Compound, Symmetry, Case, Method, Remark, Result
TiSn2TaS8, -, "neutral S vacancy (V(S)) (next to 1 Sn and 2 Ta) in a sheet, simulation box of 36 atoms", DFT (PBEsol), doubtful, E_vac − EF 5.45 eV
LaPd2Ga, "P6_3/mmc, hexagonal", "(10-10) face, 7.6 Å slab", vdW-DF3-opt1, doubtful, DOS near EF (about ±0.2 eV) 0.640 states/eV per atom
Zn3SSeTe, Imm2, "P substituting for Se, 1 in 5", HSE06 hybrid DFT, doubtful: it includes the strain energy of another functional's geometry, ΔE_sub 2.30 eV
Ca2BiSb, "R3m, rhombohedral", "(11-20) face, 7.3 Å slab", r2SCAN meta-GGA, doubtful: the gap is so narrow that the bands may be crossed or inverted, computed electronic band gap 0.08 eV
SrCa5Ir2O12, P1, -, HSE06 hybrid DFT, -, highest spin moment of any atom 1.749 μB
FeBi2SnO6, "P2_1/c, monoclinic", "(010) face, 9.0 Å slab", r2SCAN meta-GGA, -, highest spin moment of any atom 3.437 μB
Hf3TiS2Se6, "C2/m, monoclinic", "neutral S vacancy (V(S)), simulation box of 36 atoms", HSE06+D3(BJ), -, computed width of the largest electronic gap close to EF 1.009 eV; computed occupied-unoccupied gap 0.000 eV
BaCu2Al3, "Cmcm, orthorhombic", "Au incorporated on the Cu sublattice (Au(Cu)), 1/8 substitution", r²SCAN+rVV10, -, ΔE_sub -0.64 eV